Calculations on TiCuSi (space group P4/nmm) with LDA yield a ρ of 5.88 g cm⁻³, a formation energy with respect to competing phases of 15 meV atom⁻¹ and a DOS at the Fermi level of 0.44 per eV per atom. With r2SCAN, we obtain for a Ca$_{3}$Cd(O$_{2}$)$_{4}$(110) slab (space group P2) (remark: may be polar) a surface energy of 1.1 J/m^2. Calculations on a KPb$_{4}$V$_{3}$O$_{12}$(0001) slab (space group P$\bar{3}$) with r2SCAN yield an ionization potential (IP) of 6.2 eV. Calculations on Ba$_{3}$H$_{2}$Si$_{2}$O$_{6}$ (space group P3) with r2SCAN+rVV10 yield a heat of formation of -2.6 eV/atom.